Calculated properties

Calculations on the reaction Ti-O + H2O → Ti-OH + H-O of one molecule with one Ti-O bond in TiO2 glass (at one 1.92 Å bond picked as typical, with the attacked Ti bonded to 6 O, and the leaving O to 3 Ti at angles of 97° and 155° to the bond) with r2SCAN+rVV10 (remark: this method missed its lab check on reaction energies; a learned potential made the glass; other bonds change too; the search is unsure in glasses with a metal; the attacked bond doesn't fully break) yield a reaction Gibbs energy at 25 °C and 1 bar partial pressure of each gas of 0.88 eV, a reaction Gibbs energy at 400 °C and 1 bar partial pressure of each gas of 1.54 eV and a reaction Gibbs energy at 900 °C and 1 bar partial pressure of each gas of 2.38 eV.

Calculations on the reaction Si-F + H2 → Si-H + HF of one molecule with one Si-F bond in fluorosilicate glass (SiOF) with 7% F (modelled as Si36F8O68) (at one 1.58 Å bond picked as typical, with the attacked Si bonded to F at 1.58, O at 1.60, O at 1.61 and O at 1.61 Å, and the leaving F to 1 Si) with r2SCAN+rVV10 (remark: this method missed its lab check on reaction energies; the glass is a bond-switching model) yield a Δ_rG at 25 °C and gas partial pressures of 1 bar each, with the by-product released as a gas of 1.53 eV, a Δ_rG at 400 °C and gas partial pressures of 1 bar each, with the by-product released as a gas of 1.45 eV and a Δ_rG at 900 °C and gas partial pressures of 1 bar each, with the by-product released as a gas of 1.37 eV.

Calculations on the reaction Si-O + H2O → Si-OH + H-O of one molecule with one Si-O bond in porous OSG low-k dielectric (SiCOH) with Si:CH3 = 3:2 (represented by Si27C18O45H54) (at one 1.61 Å bond picked for a low transition state, with the attacked Si bonded to 4 O, and the leaving O to 2 Si at an angle of 148° to the bond) with r2SCAN+rVV10 (remark: this method missed its lab check on reaction energies; the glass is a bond-switching model) yield a reaction Gibbs energy at 25 °C and 1 bar partial pressure of each gas of 0.32 eV, a reaction Gibbs energy at 400 °C and 1 bar partial pressure of each gas of 0.94 eV and a reaction Gibbs energy at 900 °C and 1 bar partial pressure of each gas of 1.73 eV.

With r2SCAN+rVV10, we obtain for the reaction Si-CH3 + H2S → Si-SH + CH4 of one molecule with one Si-CH3 bond in Si36N22C28H54 model of a-SiCN:H at 39 at% H (at one 1.85 Å bond picked as typical, with the attacked Si bonded to 1 H, 2 N and 1 C, and the leaving C to 3 H and 1 Si at angles of 110°, 111° and 111° to the bond) (remark: this method missed its lab check on reaction energies; the glass is a bond-switching model) a Δ_rG at 25 °C and gas partial pressures of 1 bar each, with the by-product released as a gas of -0.71 eV, a Δ_rG at 400 °C and gas partial pressures of 1 bar each, with the by-product released as a gas of -0.62 eV and a Δ_rG at 900 °C and gas partial pressures of 1 bar each, with the by-product released as a gas of -0.48 eV.

With r2SCAN+rVV10, we obtain for the reaction Hf-O + HF → Hf-F + H-O of one molecule with one Hf-O bond in HfAl2O5 glass (at one 2.29 Å bond picked as typical, with the attacked Hf bonded to 7 O, and the leaving O to 3 Hf at angles of 94° and 103° to the bond) (remark: this method missed its lab check on reaction energies; a learned potential made the glass; other bonds change too; the search is unsure in glasses with a metal; the molecule falls apart with no barrier) a reaction Gibbs energy at 25 °C and 1 bar partial pressure of each gas of -0.21 eV, a reaction Gibbs energy at 400 °C and 1 bar partial pressure of each gas of 0.39 eV and a reaction Gibbs energy at 900 °C and 1 bar partial pressure of each gas of 1.16 eV.

With r2SCAN+rVV10, we obtain for the reaction Si-O + NH3 → Si-NH2 + H-O of one molecule with one Si-O bond in borophosphosilicate glass with three B and two P to 14 Si (modelled as Si28B6P4O75) (at one 1.66 Å bond picked for a low transition state, with the attacked Si bonded to 4 O, and the leaving O to 1 P and 1 Si at an angle of 123° to the bond) (remark: this method missed its lab check on reaction energies; the glass is a bond-switching model; other bonds change too; includes a lasting rearrangement of the glass) a reaction Gibbs energy at 25 °C and 1 bar partial pressure of each gas of 0.45 eV, a reaction Gibbs energy at 400 °C and 1 bar partial pressure of each gas of 1.04 eV and a reaction Gibbs energy at 900 °C and 1 bar partial pressure of each gas of 1.77 eV.

With r2SCAN+rVV10, we obtain for the reaction Si-O + H2O → Si-OH + H-O of one molecule with one Si-O bond in phosphosilicate glass (P/Si molar ratio 0.125, simulated as Si32P4O74) (at one 1.62 Å bond picked as typical, with the attacked Si bonded to 4 O, and the leaving O to 2 Si at an angle of 148° to the bond) (remark: this method missed its lab check on reaction energies; the glass is a bond-switching model) a reaction Gibbs energy at 25 °C and 1 bar partial pressure of each gas of 0.95 eV, a reaction Gibbs energy at 400 °C and 1 bar partial pressure of each gas of 1.55 eV and a reaction Gibbs energy at 900 °C and 1 bar partial pressure of each gas of 2.30 eV.

With r2SCAN+rVV10, we obtain for the reaction Si-H + NH3 → Si-NH2 + H2 of one molecule with one Si-H bond in amorphous hydrogenated silicon carbide (a-SiC:H) containing 42 at.% hydrogen (Si40C44H60 model) (at one 1.49 Å bond picked as typical, with the attacked Si bonded to 1 H, 2 C and 1 Si, and the leaving H to 1 Si) (remark: this method missed its lab check on reaction energies; the glass is a bond-switching model) a Δ_rG at 25 °C and gas partial pressures of 1 bar each, with the by-product released as a gas of -0.21 eV, a Δ_rG at 400 °C and gas partial pressures of 1 bar each, with the by-product released as a gas of -0.09 eV and a Δ_rG at 900 °C and gas partial pressures of 1 bar each, with the by-product released as a gas of 0.01 eV.

With r2SCAN+rVV10, we obtain for the reaction Ga-O + HF → Ga-F + H-O of one molecule with one Ga-O bond in amorphous InGaZnO4 (at one 2 Å bond picked for a low transition state, with the attacked Ga bonded to 5 O, and the leaving O to 2 Ga and 2 In at angles of 93°, 100° and 121° to the bond) (remark: this method missed its lab check on reaction energies; a learned potential made the glass; other bonds change too; the search is unsure in glasses with a metal; the molecule splits at another bond first; the attacked bond doesn't fully break) a reaction Gibbs energy at 25 °C and 1 bar partial pressure of each gas of -0.59 eV, a reaction Gibbs energy at 400 °C and 1 bar partial pressure of each gas of -0.03 eV and a reaction Gibbs energy at 900 °C and 1 bar partial pressure of each gas of 0.69 eV.

Calculations on the reaction Si-O + H2 → Si-H + H-O of one molecule with one Si-O bond in HfSiO4 glass (at one 1.61 Å bond picked as typical, with the attacked Si bonded to 4 O, and the leaving O to 2 Si at an angle of 136° to the bond) with r2SCAN+rVV10 (remark: this method missed its lab check on reaction energies; a learned potential made the glass; other bonds change too; the search is unsure in glasses with a metal; the attacked bond doesn't fully break) yield a reaction Gibbs energy at 25 °C and 1 bar partial pressure of each gas of 2.35 eV, a reaction Gibbs energy at 400 °C and 1 bar partial pressure of each gas of 2.83 eV and a reaction Gibbs energy at 900 °C and 1 bar partial pressure of each gas of 3.48 eV.

With r2SCAN+rVV10, we obtain for the reaction Si-O + H2O → Si-OH + H-O of one molecule with one Si-O bond in ZrSiO4 glass (at one 1.67 Å bond picked as typical, with the attacked Si bonded to 4 O, and the leaving O to 1 Si and 2 Zr at angles of 126° and 129° to the bond) (remark: this method missed its lab check on reaction energies; a learned potential made the glass; other bonds change too; the search is unsure in glasses with a metal; the attacked bond doesn't fully break) a reaction Gibbs energy at 25 °C and 1 bar partial pressure of each gas of 0.62 eV, a reaction Gibbs energy at 400 °C and 1 bar partial pressure of each gas of 1.25 eV and a reaction Gibbs energy at 900 °C and 1 bar partial pressure of each gas of 2.06 eV.

Calculations on the reaction Sr-O + H2O → Sr-OH + H-O of one molecule with one Sr-O bond in amorphous SrTiO3 (at one 2.76 Å bond picked for a low transition state, with the attacked Sr bonded to 7 O, and the leaving O to 2 Ti and 2 Sr at angles of 93°, 95° and 135° to the bond) with r2SCAN+rVV10 (remark: this method missed its lab check on reaction energies; a learned potential made the glass; other bonds change too; the search is unsure in glasses with a metal; the attacked bond doesn't fully break) yield a reaction Gibbs energy at 25 °C and 1 bar partial pressure of each gas of -0.31 eV, a reaction Gibbs energy at 400 °C and 1 bar partial pressure of each gas of 0.29 eV and a reaction Gibbs energy at 900 °C and 1 bar partial pressure of each gas of 1.05 eV.

With r2SCAN+rVV10, we obtain for the reaction Si-CH3 + HF → Si-F + CH4 of one molecule with one Si-CH3 bond in organosilicate glass (SiCOH) with CH3/Si = 1 (Si22C22O33H66 model) (at one 1.86 Å bond picked for a low transition state, with the attacked Si bonded to 2 O and 2 C, and the leaving C to 3 H and 1 Si at angles of 110°, 111° and 112° to the bond) (remark: this method missed its lab check on reaction energies; the glass is a bond-switching model) a Δ_rG at 25 °C and gas partial pressures of 1 bar each, with the by-product released as a gas of -1.64 eV, a Δ_rG at 400 °C and gas partial pressures of 1 bar each, with the by-product released as a gas of -1.61 eV and a Δ_rG at 900 °C and gas partial pressures of 1 bar each, with the by-product released as a gas of -1.54 eV.

Calculations on the reaction Ta-O + H2O → Ta-OH + H-O of one molecule with one Ta-O bond in Ta2O5 glass (at one 1.92 Å bond picked for a low product, with the attacked Ta bonded to 6 O, and the leaving O to 2 Ta at an angle of 143° to the bond) with r2SCAN+rVV10 (remark: this method missed its lab check on reaction energies; a learned potential made the glass; other bonds change too; the search is unsure in glasses with a metal; the attacked bond doesn't fully break) yield a reaction Gibbs energy at 25 °C and 1 bar partial pressure of each gas of -0.79 eV, a reaction Gibbs energy at 400 °C and 1 bar partial pressure of each gas of -0.14 eV and a reaction Gibbs energy at 900 °C and 1 bar partial pressure of each gas of 0.67 eV.

Calculations on the reaction S-S + HF → S-F + H-S of one molecule with one S-S bond in GeS2 glass (at one 2.06 Å bond picked for a low transition state, with the attacked S bonded to 2 S, and the leaving S to 1 S and 1 Ge at an angle of 96° to the bond) with r2SCAN+rVV10 (remark: this method missed its lab check on reaction energies; a learned potential made the glass) yield a reaction Gibbs energy at 25 °C and 1 bar partial pressure of each gas of 1.62 eV, a reaction Gibbs energy at 400 °C and 1 bar partial pressure of each gas of 2.14 eV and a reaction Gibbs energy at 900 °C and 1 bar partial pressure of each gas of 2.79 eV.

With r2SCAN+rVV10, we obtain for the reaction Y-O + H2O → Y-OH + H-O of one molecule with one Y-O bond in Y2Si2O7 glass (at one 2.39 Å bond picked for a low transition state, with the attacked Y bonded to 8 O, and the leaving O to 1 Si and 2 Y at angles of 92° and 112° to the bond) (remark: this method missed its lab check on reaction energies; a learned potential made the glass; other bonds change too; the search is unsure in glasses with a metal; the molecule falls apart with no barrier) a reaction Gibbs energy at 25 °C and 1 bar partial pressure of each gas of -0.82 eV, a reaction Gibbs energy at 400 °C and 1 bar partial pressure of each gas of -0.16 eV and a reaction Gibbs energy at 900 °C and 1 bar partial pressure of each gas of 0.69 eV.